trigonal HfZrCS in P-3m1, no. 164, neutral sulfur vacancy defect, 32 atoms per supercell, pure elements as reference by SevenNet-l3i5 (machine-learned potential) -> defect formation energy 3.55 eV
SrAgZn2In in Imm2, (100) surface, 8.7 Å film by HISS -> calculated energy gap 0.00 eV